Within PBEsol, Pt hopping along the Cu/TiN coincidence interface (Cu(111) ∥ TiN(111), Ti-terminated) (matched at 4:3 surface cells, rotated by 30°, TiN strained by -2.4% and -2.4%) (remark: the same calculation in r2SCAN missed its lab check; an idealized interface) is found to have an energy barrier for migration along [1̄01] of the pair formed by Pt on a Cu site and a Cu vacancy of 0.85 eV and an energy barrier for migration along [12̄1] of the pair formed by Pt on a Cu site and a Cu vacancy of 0.85 eV.